First-principles data

Within WC, tetragonal scheelite BiVO4 (remark: doubtful) is found to have a harmonic mean of the directional hole effective masses of 1.224 m_0.